First-principles data

r2SCAN+rVV10 run on TlGeS₂ in Pnma finished: maximum phonon wavenumber = 433 1/cm, highest longitudinal-optic mode frequency at the Brillouin zone centre = 433 1/cm, average phonon frequency ⟨ω⟩ = 166 1/cm, Debye temperature θ_D from the average phonon frequency = 318 K, widest phononic band gap = 91 1/cm, zero-point energy = 30.9 meV atom⁻¹
DFT-r2SCAN run on Cr₄GaAgS₈ in F-43m finished: Ga–S nearest-neighbor distance = 2.32 Å, Cr–S nearest-neighbor distance = 2.35 Å, Ag–S nearest-neighbor distance = 2.43 Å
PBEsol + SOC run on CrB-type CoTh finished: unscreened plasma frequency = 5.0 eV, root mean square electron velocity on the Fermi surface = 0.52 ×10⁶ m/s, spin-summed density of states at the Fermi energy = 0.69 per eV per atom, λ = 0.41, transport electron-phonon coupling constant = 0.40, phonon energy ħω where cumulative λ_tr(ω) reaches λ_tr/2 = 11 meV
r2SCAN + SOC run on Pr₂O₂Se in P-3m1, n-type carriers finished: maximum power factor per unit relaxation time (PF/τ) at room temperature = 6.5 ×10¹⁰ W/(m K² s), maximum power factor per unit relaxation time (PF/τ) at 600 K = 17 ×10¹⁰ W/(m K² s), maximum power factor per unit relaxation time (PF/τ) at 900 K = 30 ×10¹⁰ W/(m K² s)
DFT-r2SCAN run on VN in I41md, at 600 K finished: cutoff frequency for 50% of the phonon heat transport = 238 1/cm, cutoff frequency for 90% of the phonon heat transport = 404 1/cm
DFT-r2SCAN run on V₂BiYO₈ in I-4m2 (remark: signs depend on the cell's orientation) finished: ionic Pockels tensor component r13^ion = 5.44 pm/V, ionic Pockels tensor component r51^ion = 1.30 pm/V
DFT-r2SCAN run on Na6WP4 in P63mc finished: highest infrared-active longitudinal optical mode frequency = 434 1/cm
DFT-r2SCAN run on La4MnOSe6 in P63mc finished: mean linear thermal expansivity at 1000 K = 14.6 ppm/°C
DFT-r2SCAN run on Mn₂BaP₂ in I4/mmm, at T = 600 K finished: upper cut-off frequency enclosing 50% of the integrated spectral thermal conductivity κ(ω) for 100 nm grains = 73 1/cm, upper cut-off frequency enclosing 90% of the integrated spectral thermal conductivity κ(ω) for 100 nm grains = 167 1/cm
DFT-r2SCAN run on CoRu3 in P-6m2, at 600 K finished: cutoff frequency for 50% of the phonon heat transport = 158 1/cm, cutoff frequency for 90% of the phonon heat transport = 219 1/cm
r2SCAN+rVV10 run on AlAsO₃ in R-3 finished: specific heat at constant volume at 298 K = 0.572 J/g·K
DFT-r2SCAN run on Ca₄CN₄ in Pnma finished: enthalpy of formation = -1.01 eV/atom